the (131) Ba2PaP3 surface (No. 12) was studied in r²SCAN, where its surface energy equals 0.51 J/m2.
Within r²SCAN, Va_Cu^0 in CuAsTe (No. 62) (Cu-rich) is found to have a formation energy of 0.34 eV.
Hg3Cd8FeTe12 (P1) was studied in r2SCAN+rVV10, where its density equals 6.28 g/cm³, its energy above competing phases equals 23 meV/atom and its cohesive energy equals 2.36 eV/atom.
Within r2SCAN+rVV10, the (001) AsSe2 surface (No. 5) is found to have an ionization energy of 5.46 eV.
Within GGA-PBEsol, In2Bi (P63/mmc) is found to have a volume of 27.8 Å³/atom.
the (110) Ni7RhSi16 surface (No. 225) (no spin) was studied in r²SCAN, where its surface energy equals 1.25 J/m2.
Within RPBE, the (112) surface of Fe6CoAl (P4/mmm) (slab: large) is found to have an adsorption energy of O by RPBE of -0.78 eV.
Sr15CaSc32O64 (No. 42) was studied in r²SCAN, where its density equals 4.52 g/cm³, its energy above competing phases equals 32 meV/atom and its cohesive energy equals 6.65 eV/atom.